First-principles data

## amorphous HfO2 on amorphous In2O3, Hf atom (bonded to 5 O at 1.95 to 2.18 Å; 3.2 Å into the amorphous HfO2 from the interface) in a stack
r²SCAN ΔSCF on HSE06 geometries results
remark: atoms' shifts narrowly missed their lab check; one small model of the interface; the frozen core made Hf's shifts 21% too large in test molecules
Hf 4f CLS vs. mean BE inside a-HfO2: 0.24 eV

## removal of one oxygen atom from an isolated IrOCl3 molecule to leave IrCl3
B2GP-PLYP-D3(BJ)//ωB97X-D3(BJ) results
remark: not checked against measurements
D_0: 4.25 eV

## amorphous InGaZnO_x (In/Ga/Zn molar ratio 2/1/1), Ga atom (neighbours O at 1.85, 1.89, 2.01 and 2.16 Å; nearest metal In at 3.00 Å; 1.78 Å from the defect) with the most spin in its sphere at an O vacancy (charge +1; the missing O was bonded to 1 In, 1 Ga and 1 Zn; nearest metals Ga at 1.8 Å, In at 2.3 Å, Zn at 2.6 Å, Ga at 3.4 Å and Zn at 3.5 Å)
LAK on r²SCAN geometries results
remark: not checked against measurements; a learned potential made the glass; it may ionize in a larger cell; the isotropic part lacks core polarization; this form is never the stable one in HSE06
a_iso for ⁶⁹Ga: 1888 MHz
principal value of A(⁶⁹Ga) with the smallest magnitude: 1830 MHz
gallium-69 principal hyperfine parameter A of intermediate magnitude: 1834 MHz
⁶⁹Ga HFC tensor principal value of greatest magnitude: 2001 MHz

## Si(100)-(2×1) passivated with one H per dimer atom (two per dimer), etch step (*Si)2(*SiH)SiH + HCl(g) → (*Si)2(*SiH)SiCl + H2(g) (HCl replacing H), lateral cell area of 1.18 nm²
transition-state theory on ωB97M-V//r²SCAN+rVV10 with a CCSD(T) cluster correction results
remark: r2SCAN+rVV10 missed its lab check on barriers
log10 of the gas-surface reaction rate per open site in s⁻¹ at 1 Torr and 25 °C, gas phase as the initial state: -18.6
log10 of the gas-surface reaction rate per open site in s⁻¹ at 1 Torr and 250 °C, gas phase as the initial state: -9.1
log10 of the gas-surface reaction rate per open site in s⁻¹ at 1 Torr and 600 °C, gas phase as the initial state: -4.0
log10 of the unimolecular rate constant in s⁻¹ at 25 °C, adsorbed state to transition state: -12.2
log10 of the unimolecular rate constant in s⁻¹ at 250 °C, adsorbed state to transition state: -1.7

## gas-phase reaction Y(hmds)3 → Y(hmds)2 + hmds, hmds: bis(trimethylsilyl)amido
a collision-limit estimate on ωB97M(2)//PBE0-D3(BJ) results
remark: not checked against measurements; the functionals disagree widely
log10(k∞,max/s⁻¹) at 200 °C: -32.4
log10(k∞,max/s⁻¹) at 300 °C: -22.8
log10(k∞,max/s⁻¹) at 400 °C: -16.0

## gas-phase oxygen transfer Ir(acac)(CO)2 + N2O → IrO(acac)(CO)2 + N2, acac: acetylacetonate
transition-state theory with Eckart tunneling on ωB97M-V//ωB97X-D3(BJ) results
remark: this method missed its lab check on rates
log10 of the high-pressure-limit rate constant (cm³ molecule⁻¹ s⁻¹) at 100 °C: -38.0
log10 of the high-pressure-limit rate constant (cm³ molecule⁻¹ s⁻¹) at 200 °C: -32.7
log10 of the high-pressure-limit rate constant (cm³ molecule⁻¹ s⁻¹) at 300 °C: -29.2
log10 of the high-pressure-limit rate constant (cm³ molecule⁻¹ s⁻¹) at 400 °C: -26.7

## second intermediate along the pathway by which HCl breaks the Si–O bond of SiF3-OSi(OH)3 (a cluster representing SiO2) in water, 3 further explicit waters, etchant at 1 mol/L, its parts already together, associative path; at this point: adduct
B3LYP-D4/C-PCM results
Si–O distance to the leaving group: 1.904 angstrom
length of the new Si-Cl bond: 2.252 angstrom
∠(new ligand–central atom–leaving group): 89 deg

## OH-terminated α-cristobalite SiO2(101) with 4.9 single Si-OH groups per nm², gain peak (mostly the bend of CH bonded to two C and Ru; the lower in wavenumber of 2 such) in the infrared difference spectrum (after less before, reacting groups only, field normal to the surface, 20 cm-1 line width) of the step O-H* + Ru(EtCp)(dmpd) → O-Ru(EtCp)* + Hdmpd (dmpd = 2,4-dimethylpentadienyl), lateral cell size 1.6 nm²
r²SCAN+rVV10 results
remark: such values missed their lab check in r2SCAN+rVV10; the product may have lower forms
harmonic frequency: 1329 cm⁻¹

## cyclo[CH(O)CHCHCHCHCH]* + * → cyclo[CCHCH(O)CHCHCH]* + H* over Ir(211)
RPBE//rev-vdW-DF2 results
remark: not checked against measurements
ΔE of reaction with adsorbates at infinite separation: 0.37 eV

## gaseous VBr2, name: vanadium dibromide
ωB97M-V//ωB97X-D3(BJ) results
ground-state multiplicity: 4

## the reaction W((CH3)3CN)2(N(CH3)2)2* → W((CH3)3CN)2(N(CH3)2)* + N(CH3)2* on W(110)
optB88-vdW//rev-vdW-DF2 results
remark: this method puts whole depositions too far uphill
ΔE of reaction with adsorbates at infinite separation: -0.86 eV

## ionizing electron–molecule collision e + Mo(NH3) → NH3 + Mo⁺ + 2e in the gas phase
B2GP-PLYP-D3(BJ)//ωB97X-D3(BJ) results
remark: not checked against measurements; a ground state's spin is unsure
minimum energy thermochemically required for the reaction at 0 K: 7.23 eV